First-principles data

Sc3Te4 (C2/m), (001) surface, 6.3 Å film
functional: HSE
E$_{vac}$ − E$_F$: 4.8 eV

HfZr2TiN4 (P3m1)
functional: GGA-PBEsol
elastic stiffness constant C$_{33}$: 567.5 GPa
elastic stiffness constant C$_{44}$: 113.2 GPa
Poisson's ratio (Hill): 0.259
longitudinal sound speed in the polycrystalline material: 7.409 km/s
transverse acoustic velocity v$_T$ in polycrystalline form: 4.227 km/s
Θ$_D$ (elastic): 627.0 K

BaCuO$_6$I (#149)
functional: r²SCAN
a: 5.156 Å
unit-cell edge length c: 5.801 Å

ordered PtSe$_{1.8}$Te$_{0.2}$ (#156), neutral vacant selenium site (site 2 of 9), 60-atom cell, from the pure elements
functional: r²SCAN
remark: doubtful: it includes the strain energy of another functional's geometry
defect formation enthalpy ΔH$_f$: 1.9 eV

Co3Sn2Se2 (R-3m)
functional: GGA-PBEsol
density of electronic states g(E) within roughly 0.4 eV on either side of the Fermi level: 0.645 states/eV per atom
spin polarisation in the vicinity of the Fermi level: 7.90 %

NaCuF$_3$ (#62), (001) slab, 8.1 Å film
functional: GGA-PBEsol
remark: doubtful: the cell isn't fully relaxed
calculated band gap: 0.0 eV

Zr$_2$IrZn (#11)
functional: MACE-MPA-0 (machine-learned potential)
lowest optical-branch frequency at the BZ center (negative for an imaginary mode): 73.77 1/cm

LaIrAl$_2$ (#160), (11$\bar{2}$0) slab, 6.5 Å film
functional: r²SCAN
avg. NN distance r$_{NN}$: 2.583 Å
film thickness t from the outermost nuclear positions: 4.670 Å
shortest interatomic distance d$_{min}$: 2.466 Å